First-principles data

At the r2SCAN level, the Li-Sn compound LiSn [P4/mmm] shows a share of sunlight that a flat surface absorbs of 17 %, a plasmonic quality −ε1/ε2 at 800 nm of 1.40, a reflectance at 800 nm of 87 %, a transmittance of daylight through a film 10 nm thick of 37 %, a contrast of the reflectance between polarisations at 800 nm of 10 points and a ratio of the second-greatest to the greatest of the three principal plasma energies of 1.
According to r²SCAN+rVV10, the Li-Ac-Ga compound Li2AcGa [Fm-3m] has a net moment of 0.00 μB/atom.
According to r2SCAN, Mo3S4Se2 [Amm2] has a net moment of 0.00 μB/atom.
According to r2SCAN, the Li-Ca-Tl compound LiCaTl [P-6m2] has a width of the clear window above the lowest plasmon of 0.00 eV, a width of the hyperbolic range of photon energy of 0.00 eV, a chroma C* of 12, a lightness L* of 86, a redness a* of -3 and a yellowness b* of 12.
According to r2SCAN, strontium copper oxide (Sr2Cu3O5) [Immm] has a least plasma energy over polarisations of 0.26 eV, a share of sunlight that a flat surface absorbs of 61 %, a plasmonic quality −ε1/ε2 at 633 nm of 0.00, a reflectance at 633 nm of 37 % and a transmittance of daylight through a film 10 nm thick of 91 %.
At the r²SCAN+rVV10 level, lithium tin nitride (LiSnN) [P6_3mc] shows a volume of 15.0 Å³/atom.
According to r²SCAN, of the electrons alone, at long wavelengths, zirconium(IV) bromide (ZrBr4) [P2_1/c] has a birefringence of 0.087 and a refractive index of 2.126.
At the r²SCAN+rVV10 level, AsITe [R3m] shows an energy of formation of -0.12 eV/atom.
As measured, TlSCN (Pbcm) has a formation enthalpy of 6.8 kcal/mol (single crystal, 298 K). According to r2SCAN, TlSCN [R3m] has an energy of formation of 0.05 eV/atom.
At the r2SCAN level, tantalum gallium boride (Ta3GaB4) [Pmmn] shows an energy of formation of -0.68 eV/atom.
At the HSE06 level, AgIPbSe [P3m1] shows a calculated least direct gap of 1.84 eV.
According to HSE06, rubidium tin fluoride (RbSn2F5) [Fmm2] has a calculated least direct gap of 4.40 eV.